Computed values

1. tantalum at the coincidence-lattice interface of iridium (111) with the oxygen-terminated (0001) face of α-quartz SiO2, one solute per 0.83 nm² of interface, lattice-matched at 13:4 surface cells with a 13.9° twist, mismatch strain of -0.4% and -0.4% taken up by SiO2: DFT (r2SCAN) (remark: not checked against measurements; an idealized interface, with no sites tried inside the SiO2; the partner has distorted; may depend strongly on the coverage; the fracture surfaces are metastable; the bare oxygen-rich face may have a lower form) free-surface segregation energy from a substitutional site in bulk Ir (negative if bound) (solute on the Ir fracture surface) -0.56 eV